## FePd(11-20) slab (P-6m2), 6.8-Å-thick slab
PBE results
mean distance to the nearest neighbour: 2.537 Å
distance between the film's outermost nuclei: 5.515 Å
shortest distance between two atoms: 2.456 Å

## CuPt-ordered InGaSb2(11-20) slab (R3m), 8.9-Å-thick slab
PBEsol results
mean distance to the nearest neighbour: 2.689 Å
distance between the film's outermost nuclei: 7.647 Å
shortest distance between two atoms: 2.638 Å